[optB88-vdW//rev-vdW-DF2] MoH2Cp2 adsorbed on Mo(321) precovered with 10.8 H per nm², supercell area of 1.67 nm² (remark: the same calculation in rev-vdW-DF2 missed its lab check on clean surfaces; an adsorbate's ring lies on the surface, and has nearly left its metal; it may split as it lands): change in adsorbate binding energy from the clean surface (positive = weakened, negative = strengthened) = 1.66 eV
[optB88-vdW//rev-vdW-DF2] Rh(cyclo[CCH2CH2CHCHCH2CH2CH]) adsorbed on Rh(211) precovered with 15.0 O per nm², 1.07 nm² cell (remark: the same calculation in rev-vdW-DF2 missed its lab check on clean surfaces; the surface itself rearranges; the search may have missed a lower arrangement of the layer; the clean surface was searched harder than the layer): change in adsorbate binding energy from the clean surface (positive = weakened, negative = strengthened) = 1.30 eV